First-principles data

Crystal & System & Functional & Remark & Result \\
\hline
cubic BN (F-43m) with C/(C+B) = 6.25% (5.3×10²¹ cm⁻³) & neutral dopant in a 3m configuration, repeated periodically, cell clamped at the dopant-free r2SCAN lattice, SO coupling ignored & r²SCAN & not checked against measurements; the valence band edge is ill-defined & shift on doping of the lowest level into which the valence band edge splits (minority spin) -1.275 eV; spectral weight of the lowest level into which the valence band edge splits (minority spin) 8 %; shift on doping of the second-lowest level into which the valence band edge splits (minority spin) -0.132 eV; spectral weight of the second-lowest level into which the valence band edge splits (minority spin) 64 %; shift on doping of the third-lowest level into which the valence band edge splits (minority spin) 0.719 eV; spectral weight of the third-lowest level into which the valence band edge splits (minority spin) 24 % \\
Si–H bond cleavage in the silicon cluster model Si(SiH3)3-H by OH⁻ in aqueous solution & 2 additional explicit water molecules, 1 M etchant, associative mechanism & DLPNO-CCSD(T)/CBS//B3LYP-D4 plus ωB97M-V/SMD solvation & this method missed its lab check; in ωB97M-V/SMD it lies below a neighboring minimum, so is no barrier from that side & Gibbs energy of the third transition state relative to the separated reactants (H transfer, 25 °C) 55.0 kJ/mol \\